DFT results

1. V5Re6Si (Cmmm): DFT-PBEsol volume 13.5 Å^3/atom
2. C12H24N2S2 (P-1, No. 2), at 1.5 GPa: PET-OMat-S+D3(BJ) (machine-learned potential) volume 8.0 Å^3/atom
3. FeCu2 (Fmmm, No. 69), (001)-plane biaxial strain: +0.75%: DFT-PBEsol (remark: not the ground state) a 3.506 Å, unit-cell edge length b 3.545 Å, c 10.90 Å, volumetric mass density 8.973 g/cm³, nearest-neighbor distance averaged over all atoms 2.493 Å, distance from copper to the closest atom in its first coordination shell 2.493 Å
4. ZrAu5Ag2 (I4/mmm, No. 139): MGGAC R at 589 nm 58.38 %, index of refraction at 589 nm 2.946, k at 589 nm 3.569, index of refraction at 193 nm 1.194, k at 193 nm 1.714
5. FeCoSi (Pnma, No. 62), (010)-plane biaxial strain: +2.4%: PBEsol+DMFT largest long-lived d-shell local moment in the paramagnetic state 0.880 μ_B, instantaneous d-shell moment (maximum over sites) 1.896 μ_B, quasiparticle mass enhancement 1.955
6. alpha-B (R-3m), +0.8% uniaxial strain along [11-20]: HSE03 (remark: doubtful) effective mass of electrons 1.22 m₀; vs measured: unstrained B (β-rhombohedral, R-3m): electron mass = 4.5 m_e
7. β-BeO, +3% (100) biaxial strain, out-of-plane dimension fixed: DFT (LDA) hole effective mass mh* harmonically averaged over directions 1.272 m₀
8. chalcopyrite CdGeAs2, at 1 GPa: LAK volume 26.4 Å^3/atom
9. FeTi2Si2 (C2/m, No. 12): DFT-r2SCAN distance from iron to the closest atom in its first coordination shell 2.189 Å, longest Fe bond length in the first coordination shell 2.310 Å
10. PdCu3Au3In5 (P3m1, No. 156): PET-OMat-S (machine-learned potential) min. optical phonon freq. at Γ (imag. as negative) -26.13 cm⁻¹
11. TaCo4Ga3 (I4/mmm, No. 139): PBEsol+DMFT largest long-lived d-shell local moment in the paramagnetic state 0.363 μ_B, instantaneous d-shell moment (maximum over sites) 1.413 μ_B, quasiparticle mass enhancement 1.659
12. Cs2ScI5 (P4/mmm, No. 123), -1.5% uniaxial deformation along [001]: DFT-HSE06 volume 51.4 Å^3/atom
13. Ti2VSi2 (P4/mbm, No. 127): PBEsol+DMFT largest long-lived d-shell local moment in the paramagnetic state 0.316 μ_B, instantaneous d-shell moment (maximum over sites) 1.945 μ_B, quasiparticle mass enhancement 1.268
14. C7H5NO5 (P-1, No. 2), (001)-plane biaxial strain: +1.5%: r2SCAN+D3(BJ) hole effective mass mh* harmonically averaged over directions 5.072 m₀
15. NiCr2SnO6 (R3, No. 146): DFT-HSE06 theoretical energy gap 4.21 eV
16. Bi2RuTiO6 (C2/m, No. 12), at 16 GPa: DFT-r2SCAN a 5.691 Å, unit-cell edge length b 5.358 Å, c 7.615 Å, volumetric mass density 9.520 g/cm³, nearest-neighbor distance averaged over all atoms 2.006 Å, distance from oxygen to the closest atom in its first coordination shell 1.879 Å